Simulation summary

formula	symmetry	functional	E<sub>f</sub> [eV/atom]
Sc<sub>3</sub>Zr<sub>2</sub>N<sub>4</sub>	R-3m	DFT (r2SCAN)	-1.88